Computed values

crystal & symmetry & case & functional & result \\
\hline
hexagonal MoN & P63/mmc, No. 194 & tungsten replacing molybdenum (site 2 of 2), 1 out of 16 & DFT-PBE & lattice constant a 2.861 Å; lattice constant c 11.42 Å; mean distance from the doped site to its 6 nearest neighbours 2.205 Å; change in volume per atom 0.105 % \\
trigonal Al4N3P & P3m1, No. 156 & - & DFT-PBEsol & lattice constant a 3.266 Å; lattice constant c 10.81 Å; density 3.009 g/cm³; mean distance to the nearest neighbour 1.948 Å; shortest distance between two atoms 1.901 Å \\
rhombohedral GaCuTe2 & R3m, No. 160 & lead replacing copper, 1 out of 7 & DFT-PBEsol & lattice constant a 4.327 Å; lattice constant c 21.02 Å; mean distance from the doped site to its 4 nearest neighbours 3.041 Å; change in volume per atom 5.572 % \\
body-centered tetragonal ZnO & - & - & DFT-PBEsol & lattice constant a 5.518 Å; lattice constant c 3.243 Å \\
In4Ga3AlN8 & P3m1 & - & DFT-r2SCAN & lattice constant a 3.352 Å; lattice constant c 21.98 Å \\
orthorhombic Zr2HfN3 & Immm, No. 71 & carbon replacing nitrogen (site 1 of 2), 6.67% C-doped & DFT-r2SCAN & lattice constant a 3.229 Å; lattice constant b 4.566 Å; lattice constant c 9.724 Å; mean distance from the doped site to its 6 nearest neighbours 2.262 Å; change in volume per atom 0.592 % \\
trigonal Al2GaPAs2 & P3m1, No. 156 & - & DFT-PBEsol & lattice constant a 3.963 Å; lattice constant c 9.700 Å \\
LiYSe2 & R-3m & Zr substituting for Y, 25% Zr & DFT-r2SCAN & lattice constant a 3.990 Å; lattice constant c 19.43 Å; mean distance from the doped site to its 6 nearest neighbours 2.762 Å; change in volume per atom -3.285 % \\